{"compound": "AuGa₂La₃", "space_group": "P4/mmm", "method": "r2SCAN", "DOS within ~0.2 eV of E_F [states/eV per atom]": 0.840}
{"compound": "Al₃CoNi₂", "space_group": "P4/mmm", "method": "PBEsol", "DOS within ~0.2 eV of E_F [states/eV per atom]": 0.488}
{"compound": "CLaZr", "space_group": "Pmmn", "method": "HSE12s", "DOS within ~0.2 eV of E_F [states/eV per atom]": 0.790}
{"compound": "AuSb₂Sn", "space_group": "Cmmm", "method": "r2SCAN", "DOS within ~0.2 eV of E_F [states/eV per atom]": 0.434, "avg. Fermi velocity v_F [10⁵ m/s]": 9.654}
{"compound": "Cu3S2Se", "space_group": "R3m", "method": "mTASK", "DOS within ~0.2 eV of E_F [states/eV per atom]": 0.747}
{"compound": "SiZn₂Zr", "space_group": "P4/mmm", "method": "LDA", "DOS within ~0.2 eV of E_F [states/eV per atom]": 0.287, "avg. Fermi velocity v_F [10⁵ m/s]": 7.610}
{"compound": "In₂Ti₃V", "space_group": "P4/mmm", "system": "at a pressure of 10 GPa", "method": "r2SCAN+SOC", "DOS within ~0.2 eV of E_F [states/eV per atom]": 0.614}
{"compound": "Ge₂LaMgPt", "space_group": "I4̄m2", "method": "PBEsol", "DOS within ~0.2 eV of E_F [states/eV per atom]": 0.250, "polycrystalline shear modulus in the Voigt-Reuss-Hill approximation [GPa]": 57.75, "Young's modulus (Voigt–Reuss–Hill average) [GPa]": 145.7, "C11 [GPa]": 165.7, "C12 [GPa]": 64.22, "C13 [GPa]": 71.21}
{"compound": "CaGe₂YZn₂", "space_group": "P3̄m1", "system": "constrained to the CaYCu₂Ge₂ lattice", "method": "LDA", "DOS within ~0.2 eV of E_F [states/eV per atom]": 0.375}
{"compound": "Ni₃Rh", "space_group": "Pm3̄m", "method": "PBEsol", "DOS within ~0.2 eV of E_F [states/eV per atom]": 1.706, "avg. Fermi velocity v_F [10⁵ m/s]": 2.382, "electron spin polarization in an energy window around E_F [%]": -44.45, "polycrystalline shear modulus in the Voigt-Reuss-Hill approximation [GPa]": 105.5, "Young's modulus (Voigt–Reuss–Hill average) [GPa]": 275.3, "C11 [GPa]": 319.7}
{"compound": "CoHf₂V₃", "space_group": "R3̄m", "system": "+2% strain along [112̄0], no Poisson relaxation", "method": "AM05", "DOS within ~0.2 eV of E_F [states/eV per atom]": 0.833}
{"compound": "Ge₂PbSi", "space_group": "C2/m", "system": "[010] axis strained uniaxially by +1%", "method": "HSE06", "DOS within ~0.2 eV of E_F [states/eV per atom]": 0.021, "E_strained − E_unstrained [meV per atom]": 0.776, "uniaxial normal stress (compression negative) [GPa]": 1.015}
{"compound": "AlBCr₂", "space_group": "P6₃/mmc", "system": "[112̄0] axis strained uniaxially by -0.8%", "method": "HSE06", "DOS within ~0.2 eV of E_F [states/eV per atom]": 0.175, "E_strained − E_unstrained [meV per atom]": -0.011, "uniaxial normal stress (compression negative) [GPa]": -0.785}
{"compound": "Au₄CuIn", "space_group": "C2/m", "system": "constrained to the Au₄AgIn lattice", "method": "r2SCAN+SOC", "DOS within ~0.2 eV of E_F [states/eV per atom]": 0.318}
{"compound": "BiMnRu₂", "space_group": "Fm3̄m", "method": "r2SCAN", "DOS within ~0.2 eV of E_F [states/eV per atom]": 0.667, "avg. Fermi velocity v_F [10⁵ m/s]": 3.302, "electron spin polarization in an energy window around E_F [%]": 80.94, "largest local spin magnetic moment μ_spin [μ_B]": 3.936}
{"compound": "BiCoIn₂Sn", "space_group": "P3m1", "method": "WC", "DOS within ~0.2 eV of E_F [states/eV per atom]": 0.608}
{"compound": "Si₃Ti₂V", "space_group": "Amm2", "system": "-0.8% biaxial strain parallel to (100)", "method": "TASK", "DOS within ~0.2 eV of E_F [states/eV per atom]": 0.474}
{"compound": "TiGeS2Se2", "space_group": "C2/m", "system": "on the lattice of SiGeS2Se2", "method": "r2SCAN+rVV10", "DOS within ~0.2 eV of E_F [states/eV per atom]": 0.184}
{"compound": "InLi₂", "space_group": "I4/mmm", "system": "constrained to the Mg₂In lattice", "method": "rev-vdW-DF2", "DOS within ~0.2 eV of E_F [states/eV per atom]": 0.358}
{"compound": "Ge₂Se₃", "space_group": "R3̄m", "method": "SCAN", "DOS within ~0.2 eV of E_F [states/eV per atom]": 0.435}
{"compound": "ordered Si₁.₅Ge₀.₅C", "space_group": "I4̄m2", "system": "+1.5% biaxial strain parallel to (100)", "method": "N12", "DOS within ~0.2 eV of E_F [states/eV per atom]": 0.202, "E_strained − E_unstrained [meV per atom]": 2.989, "⟨σ_∥⟩ (tension positive) [GPa]": 0.834}
{"compound": "NiSi₃TiZr", "space_group": "Amm2", "method": "PBEsol", "DOS within ~0.2 eV of E_F [states/eV per atom]": 0.757, "polycrystalline shear modulus in the Voigt-Reuss-Hill approximation [GPa]": 53.63, "Young's modulus (Voigt–Reuss–Hill average) [GPa]": 142.7, "ν_VRH": 0.330, "speed of sound (longitudinal, polycrystalline) [km/s]": 6.329, "polycrystalline transverse sound velocity [km/s]": 3.185}
{"compound": "AgCu₃Ni", "space_group": "Imm2", "system": "+3% biaxial strain in (001), no Poisson relaxation", "method": "AM05", "DOS within ~0.2 eV of E_F [states/eV per atom]": 0.465}
{"compound": "Ti2Ni3", "space_group": "C2/m", "method": "LDA", "DOS within ~0.2 eV of E_F [states/eV per atom]": 0.955}
{"compound": "Ag₂KSbSe₄", "space_group": "I4̄2m", "system": "+1% biaxial strain in (100), no Poisson relaxation", "method": "optB88-vdW", "DOS within ~0.2 eV of E_F [states/eV per atom]": 0.021}
{"compound": "Ni₃Sb", "space_group": "Pm3̄m", "method": "r2SCAN+SOC", "DOS within ~0.2 eV of E_F [states/eV per atom]": 0.855}
{"compound": "ordered Mg₀.₄Zn₀.₆Te", "space_group": "I4/mmm", "method": "TASK", "DOS within ~0.2 eV of E_F [states/eV per atom]": 0.232}
{"compound": "AuMoPtTa", "space_group": "Pmmm", "method": "HSE06", "DOS within ~0.2 eV of E_F [states/eV per atom]": 0.618, "avg. Fermi velocity v_F [10⁵ m/s]": 4.326, "polycrystalline shear modulus in the Voigt-Reuss-Hill approximation [GPa]": 104.9, "Young's modulus (Voigt–Reuss–Hill average) [GPa]": 276.7, "ν_VRH": 0.319, "speed of sound (longitudinal, polycrystalline) [km/s]": 4.762}
{"compound": "HfPdRhZn", "space_group": "I4̄m2", "system": "constrained to the HfRhNiZn lattice", "method": "LDA", "DOS within ~0.2 eV of E_F [states/eV per atom]": 0.285, "avg. Fermi velocity v_F [10⁵ m/s]": 6.845}
{"compound": "ZrPdNiSi2", "space_group": "I-4m2", "method": "r2SCAN", "DOS within ~0.2 eV of E_F [states/eV per atom]": 0.558}
{"compound": "CrB-type tantalum monoboride", "method": "MS-B86bl", "DOS within ~0.2 eV of E_F [states/eV per atom]": 0.206, "avg. Fermi velocity v_F [10⁵ m/s]": 6.753}
{"compound": "BaGa2Sb", "space_group": "P4mm", "method": "PBEsol", "DOS within ~0.2 eV of E_F [states/eV per atom]": 0.339, "avg. Fermi velocity v_F [10⁵ m/s]": 4.970, "polycrystalline shear modulus in the Voigt-Reuss-Hill approximation [GPa]": 20.63, "Young's modulus (Voigt–Reuss–Hill average) [GPa]": 52.06, "C11 [GPa]": 58.27, "C12 [GPa]": 18.98}